formula	symmetry	case	theory	remark	principal ⁴⁵Sc hyperfine value (smallest in size) [MHz]	principal ⁴⁵Sc hyperfine value (middle in size) [MHz]	principal ⁴⁵Sc hyperfine value (largest in size) [MHz]	core-polarization part of the isotropic ⁴⁵Sc hyperfine coupling [MHz]
monoclinic HfO₂	P2₁/c	Sc(Hf) defect, charge +1, spin 1, about C1 symmetry, nucleus: Sc with 7 O at 2.11 to 2.21 Å, part of the defect, 2.16 Å from the atom with the most spin	DFT-HSE06	transition-metal guests' couplings missed their lab check; a lower, rearranged state exists	-11.0	-12.1	-12.9	1.17
AlN	-	Sc(Al)–Ca(Al) pair, charge 0, spin 1/2, about C1 symmetry, nucleus: Sc with 5 N at 2.01 to 2.88 Å, part of the defect, 4.0 Å from the atom with the most spin	DFT-HSE06	transition-metal guests' couplings missed their lab check	-0.02	-0.76	-0.97	-0.07